Calculated properties

When In2SbF (P4/nmm) (on the lattice of In2AsF) is calculated with PBEsol, the density of states within about 0.2 eV of the Fermi level is 0.383 states/eV per atom.
When InSbPAs (Pmm2) is calculated with PW91, the density of states within about 0.2 eV of the Fermi level is 0.278 states/eV per atom.
When NbZr2Hf2N5 (I4/mmm) (at 2.5 GPa) is calculated with rSCAN, the density of states within about 0.2 eV of the Fermi level is 0.296 states/eV per atom.
When TiNbSr2O6 (I4/m) is calculated with r²SCAN, the density of states within about 0.2 eV of the Fermi level is 0.223 states/eV per atom.
We ran LDA on bcc Fe (Im-3m) (+1.5% biaxial strain in the (111) plane) and found that its density of states within about 0.2 eV of the Fermi level is 0.896 states/eV per atom, its mean Fermi velocity is 4.148 10⁵ m/s, its spin polarisation near the Fermi level is 43.20 %, its largest spin moment on one atom is 2.237 μB, its energy relative to the unstrained cell is 6.157 meV/atom and its mean in-plane stress, positive in tension is 6.415 GPa. Experimentally, unstrained Fe (α, Im-3m) has an ordered moment of 2.175 μB (for Fe, 300 K, spin moment).
We ran PBE+D3(BJ) on ordered ZrSe0.5Te1.5 (P3m1) (remark: doubtful) and found that its density of states within about 0.2 eV of the Fermi level is 0.316 states/eV per atom.
When CuSn (P4/nmm) is calculated with LDA, the density of states within about 0.2 eV of the Fermi level is 0.403 states/eV per atom and the mean Fermi velocity is 9.360 10⁵ m/s.
When NbTi2N3 (Immm) (+1% biaxial strain in the (100) plane) is calculated with PBE, the density of states within about 0.2 eV of the Fermi level is 0.439 states/eV per atom, the energy relative to the unstrained cell is 3.400 meV/atom and the mean in-plane stress, positive in tension is 5.547 GPa.